Computed values

Calculations on hexagonal SnCoAg2 (space group P63/mmc, #194) (in the unit cell of Mg2CoSn) with BLYP yield a magnetic moment of 0.00 Bohr magnetons per atom.

With BEEF-vdW, we obtain for MnFeSi8 (space group Cmmm) (remark: doubtful) a magnetic moment of 0.07 Bohr magnetons per atom.

With WC, we obtain for tetragonal VNbF6 (space group I4/mmm, #139) (+4.5% biaxial (001) strain at constant perpendicular cell length) a magnetic moment of 0.00 Bohr magnetons per atom.

With rMS-RPBEl, we obtain for tetragonal Tl2VF4 (space group I4/mmm, #139) a magnetic moment of 0.43 Bohr magnetons per atom.